{"compound": "HCHO* dissociation to HCO* + H* on O/Mo(110) with 10.7 O atoms/nm²", "system": "1.12 nm² cell", "method": "rev-vdW-DF2", "remark": "this method missed its lab check on clean surfaces' barriers; the layer rearranges into a lower form than its reference; the layer has a lower arrangement that the search missed", "reverse barrier referenced to the products adsorbed separately [eV]": 1.01}
{"compound": "SiH2I2* dissociation to SiHI2* + H* on the Ru/Si termination of CsCl-type RuSi(110), Si-precovered at 14.4 nm⁻²", "system": "0.97 nm² cell", "method": "RPBE//rev-vdW-DF2", "remark": "the surface itself rearranges", "reverse barrier referenced to the products adsorbed separately [eV]": 1.21, "transition-state energy relative to the gas-phase reactant [eV]": 0.90}